When the (1 0 1) face of RhCu4Zn5 [P4/mmm] (11.6 Å film) is calculated with DFT-r2SCAN, the average nearest-neighbor distance ⟨dNN⟩ is 2.495 Å, the height difference between the highest and lowest nuclei in the film is 10.97 Å and the minimum interatomic distance is 2.399 Å.
When the (10-10) face of Pd3AgCu2 [P-3m1] (4.7 Å film) is calculated with DFT-r2SCAN, the average nearest-neighbor distance ⟨dNN⟩ is 2.536 Å, the height difference between the highest and lowest nuclei in the film is 3.753 Å and the minimum interatomic distance is 2.458 Å.
When the (11-20) surface of LiBC [P63/mmc] (5.5 Å film) is calculated with DFT-r2SCAN, the average nearest-neighbor distance ⟨dNN⟩ is 1.701 Å, the height difference between the highest and lowest nuclei in the film is 4.903 Å and the minimum interatomic distance is 1.399 Å.
When the (110) surface of GdPd2In [Fm-3m] (9.5 Å film) is calculated with DFT-PBEsol, the average nearest-neighbor distance ⟨dNN⟩ is 2.788 Å, the height difference between the highest and lowest nuclei in the film is 7.574 Å and the minimum interatomic distance is 2.769 Å.
When the (1 1 0) face of Zr4AuAg [P4/mmm] (4.6 Å film) is calculated with DFT-r2SCAN, the average nearest-neighbor distance ⟨dNN⟩ is 2.844 Å, the height difference between the highest and lowest nuclei in the film is 2.700 Å and the minimum interatomic distance is 2.833 Å.
We ran DFT-HSE06 on the (0 1 0) face of YWN3 [C2/m] (3.6 Å film) and found that its average nearest-neighbor distance ⟨dNN⟩ is 1.912 Å, its height difference between the highest and lowest nuclei in the film is 4.308 Å and its minimum interatomic distance is 1.747 Å.
We ran r2SCAN+rVV10 on an isolated sheet of WSnS2Te2 [Cm] (1 layer) and found that its average nearest-neighbor distance ⟨dNN⟩ is 2.547 Å, its vertical height h between the lowest and highest atoms is 3.461 Å, its lattice constant a is 3.402 Å and its unit-cell edge length b is 6.854 Å.
When the (1 0 0) face of CaPtAuAl2 [P4/nmm] (6.4 Å film) is calculated with DFT-r2SCAN, the average nearest-neighbor distance ⟨dNN⟩ is 2.626 Å, the height difference between the highest and lowest nuclei in the film is 4.701 Å and the minimum interatomic distance is 2.455 Å.